PBE+U gives LuNiO3 [Pnma] a magnetization M of 0.20 μ_B/atom.

DFT (PBEsol) gives TaNb3Co12 [Pmm2] (-3.6% uniaxial strain along [010], other dimensions held) a density of states within about 0.4 eV of the Fermi energy of 1.032 states/eV per atom, an elastic strain energy of 23.88 meV atom⁻¹ and an axial stress under uniaxial loading (tensile positive) of -19.02 GPa.

DFT (PBE) gives Ti6AgAu [No. 123] (P4/mmm order with 67% unlike pairs) a density of states within about 0.4 eV of the Fermi energy of 1.577 states/eV per atom and an energy relative to the Fm-3m ordering of 1.139 meV atom⁻¹.

SCAN predicts that Cs2PdF6 [No. 225] (+1% uniaxial strain along [111]) has a CBM effective mass of 3.23 m_e.